Within PBE0-D3(BJ)/SMD//B3LYP-D4 with no outer waters, the reaction [TaO(OH)₃(H₂O)₂] + NH₃ ⇌ [TaO(NH₃)(OH)₃(H₂O)] + H₂O in aqueous solution (remark: not checked against measurements, and ωB97M-V/SMD's mean absolute error on binding constants is 8.1 log units) is found to have a logarithmic equilibrium constant log K at 25 °C of 4.6.
the formation of [Si(C₃H₂O₄)(OH)₄]²⁻ from [SiO₂(OH)₂]²⁻ and C₃H₄O₄ in aqueous solution (ligand, in any protonation state: malonate) was studied in ωB97M-V/C-PCM//B3LYP-D4 with no outer waters (remark: not checked against measurements, and ωB97M-V/SMD's mean absolute error on binding constants is 8.1 log units), where its logarithmic equilibrium constant log K at 25 °C equals 26.8.